Calculated properties

## orthorhombic AuRh$_2$Nb [Pmmn]
r2SCAN results
real part of the dielectric function at 633 nm: 7.6
Im(ε) at 633 nm: 32